r²SCAN gives a substitutional Cu impurity at the Al site (next to 6 Al and 8 Ru) in Ru2Al3 (space group I4/mmm) (1 in 15) a lattice constant a of 3.079 Å, a lattice constant c of 14.21 Å, a mean distance from the doped site to its 14 nearest neighbours of 2.778 Å and a change in volume per atom of -0.364 %.
PBEsol predicts that Mo5CuAl2 (space group P-4m2) has a calculated band gap of 0.00 eV.
HISS gives the (11-20) surface of Sn3Ge4C (space group P3m1) (8.1 Å film) a density of states within about 0.2 eV of the Fermi level of 0.291 states/eV per atom.
r²SCAN gives the La5P4S (001) surface (space group I4/mmm) (14.9 Å film) a mean distance to the nearest neighbour of 2.968 Å, a distance between the film's outermost nuclei of 11.97 Å and a shortest distance between two atoms of 2.955 Å.
PBEsol predicts that Nb4MnFe3 (space group Im-3m) has a calculated band gap of 0.00 eV.
vdW-DF2 predicts that MnAl2Ga (space group P4_2/mnm) has a net magnetic moment of 0.25 μB per atom.
PBEsol gives the (10-11) surface of SrRu2O6 (space group P-31m) (13.5 Å film) a work function of 4.89 eV.
r²SCAN predicts that the MoAl2 (001) surface (space group Cmcm) (11.0 Å film) has a density of states within about 0.2 eV of the Fermi level of 0.557 states/eV per atom.
r²SCAN gives a substitutional Cu impurity at the Pd site (site 2 of 3) in Zr3Pd4 (space group R-3) (1 in 16) a density of states within about 0.4 eV of the Fermi level of 0.699 states/eV per atom.
optB88-vdW gives ordered ZnTe0.5Se0.5 (space group P4mm) a volume of 26.1 Å³ per atom.
HSE06 gives the CsVSSe2 (010) surface (space group P-1) (19.7 Å film) (remark: doubtful: the cell may not be fully relaxed) an electron affinity of 2.66 eV.
MACE-MPA-0+D3(BJ) (machine-learned potential) predicts that a 2D form of ordered Sb2S1.5Te1.5 (space group P2/m) (2 layers) has a cleavage energy of 0.44 J/m².